First-principles data

[HSE06] Sr2ZnAsP (Cmc21): calculated VBM–CBM gap = 1.25 eV
[r2SCAN+rVV10] Ti₅Sc₃N₈ (R-3m): calculated VBM–CBM gap = 0.00 eV
[HSE06] Sr5Au2O8 (I4/mmm): calculated VBM–CBM gap = 2.98 eV
[r2SCANh] MoScO₄ (Pbcn): calculated VBM–CBM gap = 1.12 eV